First-principles data

With r²SCAN, we obtain for an In atom (bonded to 5 O; 2.57 Å from the defect) at interstitial H (charge -1; as a hydroxyl; nearest metals Ga at 2.5 Å, In at 2.6 Å, In at 2.7 Å, Ga at 2.8 Å and In at 3.5 Å) in non-crystalline In-Ga oxide of metal composition In:Ga = 2:1 (remark: such values missed their lab check, which had only other elements; a learned potential made the glass; it may ionize in a larger cell; metals trap two of the electrons, and in HSE06 such forms are almost never as stable as charge +1) a ¹¹⁵In quadrupolar coupling constant C_Q of -197 MHz and an EFG tensor asymmetry of 0.89.
With HSE06 on r2SCAN geometries, we obtain for an In atom (bonded to 5 O; 2.48 Å from the defect) at an O vacancy holding one H (charge -1; as H on metal; the missing O was bonded to 4 In; nearest metals In at 2.0 Å, In at 2.0 Å, In at 2.5 Å, In at 2.5 Å and Zn at 3.4 Å) in amorphous indium gallium zinc oxide with an atomic ratio of In:Ga:Zn = 10:1:1 (remark: such values missed their lab check, which had only other elements; a learned potential made the glass; it may ionize in a larger cell; metals trap two of the electrons, and in HSE06 such forms are almost never as stable as charge +1) a ¹¹⁵In quadrupolar coupling constant C_Q of -376 MHz.